Computed values

With DFT-r2SCAN, we obtain for O_C in 4H-SiC (4H, C(h) site, q = 0, O off-center) a closest O···Si contact distance among Si atoms adjacent to O or to its site before relaxation of 1.72 Å, a 2nd shortest O–Si distance, counting neighbors of O and of its unrelaxed position of 1.75 Å, an O–Si distance for the 3rd nearest Si atom among the neighbors of O and of its initial site of 1.99 Å and an interatomic distance between O and the 4th nearest of the silicon atoms neighboring it or its starting position of 2.64 Å.